When S substituting for N in ScGaN2 (R-3m) (1 in 14) is calculated with SevenNet-l3i5 (machine-learned potential), the substitution energy is 0.83 eV.